Calculated properties

Formula  Symmetry  System  Method  Remark  Result
FeNi2  P-62m  (10-10) surface, 11.7 Å film  HSE12  doubtful: the cells may be in different spin or electronic states, so their differences needn't come from the stated change  density of states within about 0.2 eV of the Fermi level 0.244 states/eV per atom; spin polarisation near the Fermi level -5.90 %; largest spin moment on one atom 3.403 μB
Hf2Ti2BiSb  I4mm  -  HISS  -  density of states within about 0.2 eV of the Fermi level 0.435 states/eV per atom
CoNi<sub>2</sub>Cu  R-3m  (11-20)-oriented surface, d<sub>slab</sub> = 6.2 Å  GGA-PBEsol  -  density of states within about 0.2 eV of the Fermi level 1.106 states/eV per atom; spin polarisation near the Fermi level -67.25 %; largest spin moment on one atom 1.929 μB
Cu7Zn2  -  (10-10) film, about 12 Å thick, with Ag for the outermost Cu  HSE06 hybrid DFT  -  density of states within about 0.2 eV of the Fermi level 0.227 states/eV per atom
MgRh<sub>2</sub>Si  Fm-3m  (1 1 0)-oriented surface, d<sub>slab</sub> = 10.5 Å  HSE06 hybrid DFT  doubtful  density of states within about 0.2 eV of the Fermi level 0.240 states/eV per atom
TaRh<sub>3</sub>  P6<sub>3</sub>/mmc  (0001)-oriented surface, d<sub>slab</sub> = 13.3 Å  HSE06 hybrid DFT  -  density of states within about 0.2 eV of the Fermi level 0.650 states/eV per atom
Ca3Mg2Al  P4/mmm  (110) surface, 5.4 Å film  HSE06 hybrid DFT  -  density of states within about 0.2 eV of the Fermi level 0.702 states/eV per atom
ScPtGaAl  -  (110) film, about 12 Å thick (on the ordered crystal's own axes)  GGA-PBEsol  -  density of states within about 0.2 eV of the Fermi level 0.529 states/eV per atom